Calculated properties

ZnIn5 [C2/m, #12] | r²SCAN | bare intraband plasma frequency ħω_p: 9.85 eV | unscreened plasma energy (minimum over polarisation directions): 9.08 eV | lowest plasmon excitation energy: 11.14 eV | localised surface plasmon Q factor (−ε1/ε2) for 633 nm light: 2.6 | solar absorptivity of the opaque material: 9 % | light transmittance τv of a 10 nm layer: 14 %